Simulation summary

Q: What does HSE06@PBE give for GeSi5C6 (space group P3m1) (-1.5% biaxial strain in the (0001) plane)?
A: The computed band gap is 2.6 eV.

Q: What does PBE0 give for tetragonal PbTiO3 (space group P4mm)?
A: The computed band gap is 3.6 eV.